First-principles data

We ran HSE06 on r²SCAN geometries on an O vacancy (charge +1; the missing O was bonded to 3 In and 1 Ga; nearest metals Ga at 1.8 Å, In at 2.4 Å, In at 2.4 Å, In at 2.5 Å and Ga at 3.6 Å) in amorphous In-Ga-Zn-O (In:Ga:Zn = 2:1:2) (remark: not checked against measurements; a learned potential made the glass; this form is never the stable one in HSE06) and found that its standard deviation of the full EPR spectrum due to In, Ga and H hyperfine splittings is 95.3 mT, its standard deviation of the complete electron paramagnetic resonance line shape from hyperfine coupling to all indium, gallium and hydrogen nuclei but the single largest contributor is 18.3 mT and its normalized participation ratio of the spin density (~160-atom cell) is 0.034.
We ran LAK on r²SCAN geometries on interstitial H (charge 0; as H on metal; nearest metals Zn at 1.7 Å, In at 2.3 Å, In at 2.5 Å, In at 3.1 Å and Zn at 3.2 Å) in amorphous In-Ga-Zn-O (In:Ga:Zn = 5:1:6) (remark: not checked against measurements; a learned potential made the glass; the structure isn't a minimum in HSE06; this form is never the stable one in HSE06) and found that its standard deviation of the full EPR spectrum due to In, Ga and H hyperfine splittings is 22.5 mT, its standard deviation of the complete electron paramagnetic resonance line shape from hyperfine coupling to all indium, gallium and hydrogen nuclei but the single largest contributor is 16.1 mT and its normalized participation ratio of the spin density (~160-atom cell) is 0.058.
When an O vacancy (charge +1; the missing O was bonded to 2 In and 1 Ga; nearest metals In at 1.7 Å, Ga at 2.0 Å, In at 2.3 Å, In at 3.0 Å and In at 3.4 Å) in amorphous In-Ga-Zn oxide (In:Ga:Zn = 3:1:1) is calculated with HSE06 on r²SCAN geometries (remark: not checked against measurements; a learned potential made the glass; it may ionize in a larger cell; this form is never the stable one in HSE06), the standard deviation of the full EPR spectrum due to In, Ga and H hyperfine splittings is 185.0 mT, the standard deviation of the complete electron paramagnetic resonance line shape from hyperfine coupling to all indium, gallium and hydrogen nuclei but the single largest contributor is 36.4 mT and the normalized participation ratio of the spin density (~170-atom cell) is 0.062.
When an O vacancy holding one H (charge 0; as H on metal; the missing O was bonded to 1 In and 2 Ga; nearest metals In at 2.0 Å, Zn at 2.2 Å, In at 3.1 Å, Ga at 3.2 Å and Ga at 3.2 Å) in amorphous In-Ga-Zn-O (In:Ga:Zn = 2:3:1) is calculated with LAK on r²SCAN geometries (remark: not checked against measurements; a learned potential made the glass; this form is never the stable one in HSE06), the standard deviation of the full EPR spectrum due to In, Ga and H hyperfine splittings is 453.6 mT, the standard deviation of the complete electron paramagnetic resonance line shape from hyperfine coupling to all indium, gallium and hydrogen nuclei but the single largest contributor is 21.8 mT and the normalized participation ratio of the spin density (~170-atom cell) is 0.038.